Computed values

crystal & symmetry & method & result \\
\hline
UBrCl2 & Cmcm & r²SCAN+rVV10 & mean Bader basin volume (U) 20.7 Å³; mean Bader basin volume (Br) 32.0 Å³; mean Bader basin volume (Cl) 24.8 Å³ \\
TiSc3Na3Te8 & R-3m & r²SCAN+rVV10 & mean Bader basin volume (Na) 9.9 Å³; mean Bader basin volume (Sc) 11.7 Å³; mean Bader basin volume (Ti) 11.5 Å³; mean Bader basin volume (Te) 45.5 Å³ \\
Ga3Rh4Ni & Pmmm & r²SCAN & mean Bader basin volume (Ni) 10.6 Å³; mean Bader basin volume (Rh) 15.9 Å³; mean Bader basin volume (Ga) 10.6 Å³ \\
MoCa3N3 & P63/m & r²SCAN & mean Bader basin volume (Ca) 14.1 Å³; mean Bader basin volume (Mo) 21.2 Å³; mean Bader basin volume (N) 19.2 Å³ \\
Zn10MgCa & Pmmm & r²SCAN & mean Bader basin volume (Ca) 13.9 Å³; mean Bader basin volume (Mg) 7.7 Å³; mean Bader basin volume (Zn) 17.6 Å³ \\
Mg2IrCu & P4/mmm & r²SCAN & mean Bader basin volume (Mg) 5.2 Å³; mean Bader basin volume (Ir) 27.4 Å³; mean Bader basin volume (Cu) 21.8 Å³ \\
EuNaSiO4 & Pnma & r²SCAN & mean Bader basin volume (Na) 8.3 Å³; mean Bader basin volume (Eu) 16.0 Å³; mean Bader basin volume (Si) 2.9 Å³; mean Bader basin volume (O) 17.0 Å³ \\
NbNa2CsO4 & I-42m & r²SCAN & mean Bader basin volume (Cs) 33.2 Å³; mean Bader basin volume (Na) 9.6 Å³; mean Bader basin volume (Nb) 11.9 Å³; mean Bader basin volume (O) 19.8 Å³ \\
Al3NiSc3Ge2 & P-62m & r²SCAN & mean Bader basin volume (Sc) 11.5 Å³; mean Bader basin volume (Ni) 26.5 Å³; mean Bader basin volume (Al) 10.9 Å³; mean Bader basin volume (Ge) 29.0 Å³ \\
Be17Hf2 & R-3m & r²SCAN & mean Bader basin volume (Hf) 14.1 Å³; mean Bader basin volume (Be) 4.8 Å³ \\
Zn2Au8Sb & C2/m & r²SCAN & mean Bader basin volume (Au) 19.3 Å³; mean Bader basin volume (Zn) 11.0 Å³; mean Bader basin volume (Sb) 20.3 Å³ \\
MnCoIO6 & P-31c & r²SCAN+U & mean Bader basin volume (Co) 7.1 Å³; mean Bader basin volume (Mn) 10.1 Å³; mean Bader basin volume (I) 8.6 Å³; mean Bader basin volume (O) 12.2 Å³ \\
SnH3SBr3 & Pmc21 & r²SCAN+rVV10 & mean Bader basin volume (Sn) 23.1 Å³; mean Bader basin volume (H) 5.1 Å³; mean Bader basin volume (S) 25.9 Å³; mean Bader basin volume (Br) 39.4 Å³ \\
C13H8BBr9N6Pd & P-1 & r²SCAN+rVV10 & mean Bader basin volume (Pd) 19.4 Å³; mean Bader basin volume (B) 1.9 Å³; mean Bader basin volume (C) 9.4 Å³; mean Bader basin volume (N) 11.1 Å³; mean Bader basin volume (H) 7.3 Å³; mean Bader basin volume (Br) 35.6 Å³ \\
GaZn11Sr & C2/m & r²SCAN & mean Bader basin volume (Sr) 17.9 Å³; mean Bader basin volume (Zn) 15.7 Å³; mean Bader basin volume (Ga) 17.3 Å³ \\
ScPbNaF6 & P-31c & r²SCAN & mean Bader basin volume (Na) 8.0 Å³; mean Bader basin volume (Pb) 22.7 Å³; mean Bader basin volume (Sc) 8.1 Å³; mean Bader basin volume (F) 17.0 Å³ \\